## NaAu3ZrTe4 (space group P-42m), -3.6% biaxial strain in the (100) plane, other dimensions held
DD-r2SCANH results
theoretical minimum direct energy gap: 1.540 eV

## La<sub>2</sub>Pd<sub>4</sub>Al<sub>3</sub>Si (space group P-4m2, tetragonal), at the lattice parameters of La<sub>2</sub>Pd<sub>4</sub>Ga<sub>3</sub>Si
HISS results
remark: doubtful
near-Fermi-level density of states (DOS, window half-width ≈ 0.2 eV): 0.435 states/eV per atom

## C<sub>12</sub>H<sub>8</sub>N<sub>2</sub>S<sub>4</sub> (space group P-1, triclinic)
r2SCAN+D3(BJ) results
E<sub>form</sub>: 0.03 eV per atom

## Ba<sub>3</sub>La<sub>3</sub>LuO<sub>9</sub> (space group R3, rhombohedral)
SevenNet-l3i5 (machine-learned potential) results
bulk modulus K: 89 GPa

## Nb<sub>2</sub>W<sub>3</sub>Pt (space group Cmmm, orthorhombic)
SevenNet-l3i5 (machine-learned potential) results
E<sub>form</sub>: -0.12 eV per atom

## Nb3Mo13 (space group Amm2), -2.4% biaxial strain in the (001) plane
PBEsol results
near-Fermi-level density of states (DOS, window half-width ≈ 0.4 eV): 0.555 states/eV per atom
energy difference ΔE with respect to the unstrained lattice: 23.58 meV/atom
average in-plane normal stress (+ tensile, − compressive): -10.75 GPa

## CaZrO<sub>3</sub> (space group Amm2, orthorhombic)
r²SCAN results
conduction-band effective mass: 1.08 m_e

## Hf<sub>2</sub>Zr<sub>2</sub>RuRh<sub>3</sub> (space group Cm, monoclinic)
HSE06 results
remark: doubtful: it includes the strain energy of another functional's geometry
ΔE relative to the Amm2 ordered structure (40% unlike pairs): 18.23 meV/atom